DFT results

Compound  Symmetry  Case  Method  Cleavage energy E_cl [J/m2]
rhombohedral SnS2  R-3m  nanosheet, 2-layer stack  rVV10  0.37
rhombohedral LuH2Br  R-3m  nanosheet, 2-layer stack  r²SCAN+D4+SOC  0.20